lithium hexafluorotantalate (P42/mcm, tetragonal) / r²SCAN / lowest optical phonon frequency at Γ (imaginary shown as negative) -134.6 cm-1 / average electronic part of the relative permittivity 2.270 / directionally averaged long-wavelength refractive index 1.507 / refractive index difference ne − no 0.000